Formula, System, Method, Remark, Initial-state Ga 1s binding-energy shift (relative to its element's mean in the defect-free film) [eV], Initial-state Ga 1s binding-energy shift (relative to the same atom without the defect) [eV]
a-InGaZnO₄ (cooling rate 3 K/ps), "Ga atom (bonded to 5 O; 3.78 Å from the defect) at an O vacancy holding two H (charge +2; as one H on metal and a hydroxyl; the missing O was bonded to 1 In, 1 Ga and 2 Zn; nearest metals Ga at 1.9 Å, Zn at 2.1 Å, Zn at 2.5 Å, In at 2.6 Å and Ga at 3.5 Å)", r2SCAN, "not checked against measurements; a learned potential made the glass; includes a lasting rearrangement of the glass; without the cell's charged background, about 0.2 eV higher per unit of positive charge; with the core hole its sign may differ", -0.46, -0.07